zinc-blende beryllium selenide (F-43m), (001) plane strained biaxially by +3% / DD-r²SCANH / calculated E_gap: 3.67 eV [measured: unstrained BeSe (F-43m): band gap = 4.2 eV]